DFT results

rhombohedral GaAlO3 in R3m, no. 160, keeping the InAlO3 lattice by PBE -> mean distance to the nearest neighbour 1.986 Å, mean distance from the Ga site to its 6 nearest neighbours 2.149 Å